DFT-LDA gives CaBiSbO₆ [P312] a mean electron mass of 0.35 electron masses.
HISS+SOC predicts that Mg₂Pb₃S₃Se₂ [R3m] has a mean electron mass of 0.34 electron masses.